Computed values

At the r²SCAN level, Ga solute at the Σ13 (510)/[001] symmetrical tilt grain boundary of bcc Mo (one solute atom per 0.76 nm²) (remark: only its sign was checked against measurements) shows a ΔW_sep per solute atom (Rice-Wang), solute at the most stable site of either fracture surface, negative for embrittlement of -1.17 eV and a solute-induced change in work of separation, with the solute at its most stable site on either fracture surface of -0.25 J/m^2.